Calculated properties

- Zn3S2Te (Imm2): evGW@r2SCAN calculated minimum direct band gap 2.842 eV
- TiNbCoSi2 (I-4m2): TM calculated E_g 0.00 eV